{"compound": "gas-phase dissociative electron attachment e⁻ + Sn(hmds)(OH) → Sn(hmds) + OH⁻", "system": "hmds: bis(trimethylsilyl)amido", "method": "r²SCAN-D4//ωB97X-D3(BJ)", "remark": "not checked against measurements", "thermodynamic threshold (T = 0 K) [eV]": 2.33}
{"compound": "molybdenum", "space_group": "Im-3m, cubic", "system": "sulfur atoms randomly occupying molybdenum lattice sites, c = 3.0/100 per lattice site", "method": "DFT-PBEsol", "typical d_NN(S–S) [Å]": 5.09, "typical interatomic distance from sulfur to the closest molybdenum atom [Å]": 2.52, "typical d_NN(Mo–Mo) [Å]": 2.68}
{"compound": "aqueous-phase scission of the germanium–oxygen bond in Ge(OH)3-OGe(OH)3 (a molecular model for GeO2) by the F⁻ ion", "system": "no explicit water beyond the model, etchant concentration 1 mol·L⁻¹, associative mechanism", "method": "r²SCAN-D4/SMD//B3LYP-D4", "remark": "this method missed its lab check; with so few waters the separated reactants lie too high, so the etchant seems too reactive", "relative Gibbs energy of the pre-reactive complex (25 °C, separated reactants as zero) [kJ/mol]": -72.6, "free energy of the Ge–F bond-forming transition state TS1 relative to the isolated reactants at 25 °C [kJ/mol]": -67.6, "relative Gibbs energy of the intermediate adduct (25 °C, separated reactants taken as zero) [kJ/mol]": -91.0, "Gibbs energy ΔG of the post-reactive complex relative to the reactants at infinite separation (25 °C) [kJ/mol]": -44.8}
{"compound": "uncovered (110) face of tungsten", "system": "Cl atom (bonded to 3 W of the surface) of the adsorbed product of the step SiCl4 → SiCl3* + Cl*, coverage 0.88 × 10¹⁴ cm⁻²", "method": "PBEsol ΔSCF on r²SCAN+rVV10 geometries", "remark": "its lab check passed, but had no case like this; the product may have lower forms", "Cl 2p3/2 core-level binding energy (CLBE, Fermi-level reference, aligned to one measured peak) [eV]": 199.61}
{"compound": "reaction SiBr3CH3* → SiBr3* + CH3* on Mo/Si-terminated tetragonal MoSi2(110)", "method": "r²SCAN+rVV10//rev-vdW-DF2", "remark": "the same calculation in rev-vdW-DF2 missed its lab check", "barrier height from the adsorbed reactant to the transition state [eV]": 1.85, "transition-state energy relative to the gas-phase reactant [eV]": -0.34}
{"compound": "(0001)-oriented wurtzite Al0.67Sc0.33N between shorted (111)-oriented platinum electrodes", "system": "8 cation planes thick, ordered alloy with zigzag chains of the rarer cation, fcc Pt strained to fit the film, abrupt single-domain model, polarized from bottom to top, with one N vacancy in the layer of cation plane 7 from the bottom, one per 55 Å², neutral cell, planes counted from the interface that the polarization points away from", "method": "r²SCAN+rVV10", "remark": "not checked against measurements", "defect-induced band shift in cation layer 7 with respect to the Fermi level [eV]": -0.67, "defect-induced band shift in cation layer 8 with respect to the Fermi level [eV]": -0.26}
{"compound": "(OH + H)/Si(100)-(2×1) at one pair per dimer with all OH along the same edge of the row", "system": "reaction O-H* + O-SiH(NMe2)2* → (O)2SiH(NMe2)* + HNMe2 (later ligand exchange; following O-H* + SiH(NMe2)3 → O-SiH(NMe2)2* + HNMe2; the grafted Si is bonded to one O of the surface), 1.18 nm² surface cell", "method": "r²SCAN+rVV10", "remark": "may be largely strain", "post-reaction bond distance R(Si-O) of the newly formed bond [Å]": 1.65}
{"compound": "platinum dialuminide", "space_group": "Fm-3m, cubic", "system": "CaF2-type lattice, uniaxial strain perpendicular to (100), no lateral (Poisson) relaxation", "method": "DFT-r2SCAN", "remark": "past the first instability in r2SCAN", "volumetric strain at a tensile strain of 45% [%]": 45.0, "volumetric strain at a tensile strain of 48% [%]": 48.0, "volumetric strain at a tensile strain of 51% [%]": 51.0, "volumetric strain at a tensile strain of 54% [%]": 54.0, "volumetric strain at a tensile strain of 57% [%]": 57.0}
{"compound": "BAs (F-43m) with Sn replacing 1.56% of the B atoms (5.7×10²⁰ cm⁻³)", "system": "periodically doped with neutral impurities, r2SCAN cell parameters from before doping, excluding SOC", "method": "LAK on r²SCAN geometries", "remark": "the same calculation in HSE06 missed its lab check", "calculated bandgap shift of the undoped host with the same number of added electrons and a uniform compensating background [eV]": -0.004, "optical effective mass of the undoped host with the same number of electrons added in a jellium background [mₑ]": 0.335, "unscreened plasma frequency of the undoped host with the same number of electrons in a jellium background [eV]": 1.53}
{"compound": "alpha-aluminium oxide", "space_group": "R-3c, rhombohedral", "system": "La–C complex (La_Al–C_O), charge +1, spin 1/2, about C1 symmetry, nucleus: Al with 6 O at 1.83 to 2.03 Å, 2.53 Å from the atom with the most spin", "method": "r²SCAN on HSE06 geometries", "remark": "this charge is never the stable one; the isotropic part lacks core polarization", "isotropic ²⁷Al HFCC [MHz]": 17.6, "²⁷Al dipolar hyperfine coupling b (A_∥ = a_iso + 2b) [MHz]": 1.42}
{"compound": "reaction Al(Me-amd)Cl* → Al(Me-amd)* + Cl* on Al-terminated Ni2Al3(10-11)", "system": "Me-amd: N,N'-dimethylacetamidinate", "method": "rev-vdW-DF2", "remark": "this method missed its lab check", "barrier height from the adsorbed reactant to the transition state [eV]": 0.77}
{"compound": "gas-phase ion-pair formation e⁻ + ScCp2Br → ScCpBr⁺ + Cp⁻ + e⁻", "method": "r²SCAN-D4//ωB97X-D3(BJ)", "remark": "not checked against measurements", "thermodynamic threshold (T = 0 K) [eV]": 8.39}